Computed values

- Mo(111) slab with a (CH3)3CN adsorbate layer, lateral cell area: 1.2 nm²: RPBE//rev-vdW-DF2 (remark: not checked against measurements; a forced packing, past saturation) adsorbate formation energy, averaged over all adsorbates at 5.0/nm², with respect to CH4(g), NH3(g) and H2(g) 5.13 eV
- transition state in the aqueous cleavage of the Ge-Te bond of GeH2(OH)-TeGeH3 (a cluster model of GeTe) by water, 3 further explicit waters, in pure water, direct path with no adduct; at this point: Ge-O forms, Ge-Te breaks and H transfer: ωB97M-V/SMD//B3LYP-D4 bond order (Wiberg) of the Ge–Te linkage to the departing fragment 0.41, IAO atomic charge at the Ge centre 1.01 e, IAO partial charge of the leaving tellurium atom -0.63 e, Wiberg bond index (WBI) for the incipient Ge–O bond 0.52
- gaseous SO(OH), name: hydroxooxosulfur: ωB97X-D3(BJ) mode 1 harmonic frequency (6 modes sorted low to high) 100 cm-1, mode 2 harmonic frequency (6 modes sorted low to high) 410 cm-1, mode 3 harmonic frequency (6 modes sorted low to high) 828 cm-1, mode 4 harmonic frequency (6 modes sorted low to high) 1083 cm-1, mode 5 harmonic frequency (6 modes sorted low to high) 1231 cm-1, mode 6 harmonic frequency (6 modes sorted low to high) 3786 cm-1
- ion-pair production in the gas phase (e + InCl2(NSi2H6) → InCl(NSi2H6)⁺ + Cl⁻ + e): B2GP-PLYP-D3(BJ)//ωB97X-D3(BJ) (remark: not checked against measurements) 0 K thermochemical limit for the reaction 7.60 eV
- F at the (11-21)[1-100] symmetric tilt grain boundary in hcp Ru, substituting for Ru, 4.77 solute atoms per nm²: PBEsol + Landauer transport (remark: the same calculation in r2SCAN missed its lab check on pure metals' clean boundaries; the solute changed the boundary's structure) solute-induced increase in specific grain boundary resistance 0.367 fΩ m², specific resistance 0.765 fΩ m², mean reflection coefficient for electrons 54.5 %, specific Landauer conductance (per unit area) 0.7123 ×10¹⁵ S/m²
- HfO2 (polar orthorhombic Pca2₁) doped with Mg on 3.12% of the cation sublattice and charge-balanced by vacancies on 1.56% of O sites, film orientation (001), biaxial strain 0%, one Hf31MgO63 SQS, switching path: uniform, via tetragonal: HSE06 on r2SCAN+rVV10 geometries (remark: the tetragonal structure is distorted) theoretical E_gap (at the transition state) 5.91 eV
- Pd at the Cu(111)/α-quartz SiO2(0001) coincidence interface with O-terminated SiO2, area per solute 0.66 nm², supercell with 4:1 surface cells, rotation angle 0°, in-plane strains in SiO2 of 2.8% and 2.8%: r2SCAN meta-GGA (remark: not checked against measurements; an idealized interface, with no sites tried inside the SiO2; the fracture surfaces are metastable; the conductor would break within itself first; the bare oxygen-rich face may have a lower form) free-surface segregation energy of a substitutional solute in copper, segregated to the Cu fracture surface (negative if bound) -0.21 eV
- Cu(cyclo[CH2CH2CHCHCH2CHCHCH])(hfac) adsorbed on Al-terminated θ-CuAl2(001), hfac: hexafluoroacetylacetonate: r2SCAN+rVV10//rev-vdW-DF2 (remark: the same calculation in rev-vdW-DF2 missed its lab check; a pose with a barely broken bond is lower; some starts fell apart, so it may be short-lived) formation energy E_f with respect to solid copper and gaseous CH4, H2O, HF and H2 16.53 eV
- SiO2 on Si0.75Ge0.25(001) strained to Si, model's 26 Si atoms bonded to four O in the amorphous SiO2 in a stack: PBEsol on HSE06 geometries (remark: atoms' shifts narrowly missed their lab check; one small model of the interface; the alloy is an ordered stand-in; the frozen core made Si's shifts 12% too large in test molecules; includes this model's interface dipole) average Si 2p binding-energy shift in the initial-state approximation, referenced to the mean of the silicon atoms inside the Si0.75Ge0.25 1.52 eV, lowest initial-state Si 2p BE shift with respect to the average line position in the Si0.75Ge0.25 interior 1.05 eV, highest initial-state Si 2p binding-energy shift ΔEB, measured from the mean peak position inside the Si0.75Ge0.25 1.86 eV
- Si(100)-(2×1), with one H on each dimer atom, etch step H(g) → H (on the site's own Si), with the surface's Ge-Si parted (the first reaction of H• near the Si-Si back bond of (*Ge)(*Si)(*SiH)SiH; Ge in place of one of the site's Si neighbours), 1.18 nm² cell: HSE06-D3(BJ)//r2SCAN+rVV10 (remark: not checked against measurements) reaction energy relative to the separated reactants -1.04 eV
- trivalent Si center back-bonded to two Si atoms and one O atom near the Si(001)/Al2O3 interface, 0.6 Å into the Si from interface 1, the upper (001) face of Si against Al2O3, total charge 0, reaction: Si• + NH3 → Si-NH2 + H: RPBE (remark: one path at one site in one model; the bonds that change differ from those named; the released atom ends up bonded, not free; not checked against measurements) activation energy for the reverse reaction, Ea,r 0.11 eV
- reaction Br2* → 2 Br* on Si-terminated hexagonal MoSi2(10-11): harmonic transition-state theory on RPBE//rev-vdW-DF2 (remark: the surface itself rearranges; no saddle, as the path falls straight to the products; a reactant or product has no intact minimum) log₁₀(k_−1/s⁻¹), reverse step, per site with θ = 1 for each reacting adsorbate, T = 300 °C -6.1